When KSbTeO6 [P312] is calculated with r2SCAN+rVV10, the energy of formation is -1.5 eV/atom. We ran r²SCAN on MgSiF6 [Pn-3, No. 201] and found that its energy of formation is -3.6 eV/atom. When TiGe2O6 [Pnnm, No. 58] is calculated with r2SCAN+U, the energy of formation is -2.4 eV/atom. We ran PBEsol on V3In [Pm-3n] and found that its energy of formation is 0.1 eV/atom. When InSbSiSe5 [P-1, No. 2] is calculated with r2SCAN+rVV10, the energy of formation is -0.5 eV/atom. When MnYTe3 [Pnma, No. 62] is calculated with r2SCAN+rVV10, the energy of formation is -1.0 eV/atom. When MnAl2 [I41/amd] is calculated with r²SCAN, the energy of formation is -0.2 eV/atom. When MnBr2 [P-3m1, No. 164] is calculated with r2SCAN+U+rVV10, the energy of formation is -1.3 eV/atom. Experiment gives MnBr2 (P-3m1) a formation enthalpy of -385.8 kJ/mol (C6, 298.15 K).